formula & symmetry & case & theory & remark & result & measured \\
\hline
NaCl-type SnSe & - & - & r2SCAN & - & Poisson's ratio ν$_{H}$ in the Hill approximation 0.248; longitudinal sound velocity v$_{l}$ (polycrystalline) 3.987 km/s; v$_{t}$ (polycrystal) 2.308 km/s; elastic Debye temperature θ$_{D}$ 253.3 K & SnSe (Pnma): longitudinal speed of sound 2730 m/s (ultrasonic pulse echo), transverse speed of sound 1250 m/s (ultrasonic pulse echo), Debye temperature 142 K (300 K, from elastic constants, from measured mean sound velocity, ultrasonic pulse-echo); SnSe (α, Pnma): Poisson's ratio 0.22 \\
KInCl$_{4}$ & I$\bar{4}$, no. 82 & - & LDA & - & minimum optical phonon frequency ω$_{min}$ at the Γ point (imaginary modes negative) -49.84 cm⁻¹ & - \\
TiSnO4 & I-4m2 & +3% biaxial strain in the (001) plane & r2SCAN & - & cell volume per atom 13.0 A^3/atom & - \\
L12-ordered AgCu$_{3}$ & - & - & HSE06 & without LO-TO splitting & highest phonon wavenumber at q = 0 (without LO–TO splitting) 206 cm⁻¹ & - \\